First-principles data

1. cubic BP (space group F-43m), Frank partial at the edge of an interstitial-type faulted loop, b = 1/3⟨111⟩, line direction ⟨110⟩, stacking fault on (111), lowest-energy core structure found, dislocation dipole array with core separation 16 Å: DFT-r2SCAN (remark: not checked against measurements; the cell has little or no gap, so it may not be converged) shortest B-P bond (at the B core) 1.85 Å, longest B-P bond (at the B core) 2.22 Å, shortest B-B bond (at the B core) 1.63 Å, longest B-B bond (at the B core) 2.03 Å